Simulation summary

At the DFT-PBE level, Mg₃MnNi₂ [No. 227] shows a largest spin moment on one atom of 3.060 μB.
According to PBE0, LiVF₅ [No. 15] (FM state) has a largest spin moment on one atom of 0.951 μB.